Computed values

crystal  space group  system  method  result
Ge3Sc2Se2Te4  No. 160  -  optPBE-vdW  heat of formation -0.6 eV atom⁻¹
HfAu4  I4/m  +1% uniaxial strain along [001], other dimensions held  LDA (VWN)  density of states within about 0.2 eV of the Fermi energy 0.288 states/eV per atom
LaPbO2Br  No. 107  -  r2SCAN meta-GGA  minimum optical phonon frequency ω_min at the Γ point (imaginary modes negative) 64.96 cm⁻¹; orientationally averaged electronic relative permittivity εr,∞ 4.514; n∞ (orientational average) 2.125; linear birefringence (e-ray index minus o-ray index) -0.105
Zr3Pd4Bi3As  No. 23  -  DFT (PBEsol)  polycrystalline longitudinal sound velocity 4.110 km/s; aggregate shear-wave velocity VS 2.025 km/s; ΘD (elastic) 238.9 K